{"formula": "amorphous InGaZnO4", "case": "In atom (neighbours O at 2.18, 2.20, 2.22, 2.22, 2.25 and 2.32 Å; nearest metal Zn at 3.06 Å; 3.92 Å from the defect) at an O vacancy (charge +1; the missing O was bonded to 2 In and 2 Zn; nearest metals In at 2.1 Å, Zn at 2.4 Å, In at 2.4 Å, Zn at 2.8 Å and Zn at 3.8 Å)", "xc": "r²SCAN", "remark": "a learned potential made the glass; it may ionize in a larger cell; this form is never the stable one in HSE06", "s-orbital spin population in the atom's PAW sphere [electrons]": 0.013, "atomic p spin population (PAW sphere) [electrons]": 0.003, "atomic d spin population ρ_d within the PAW radius [electrons]": 0.000}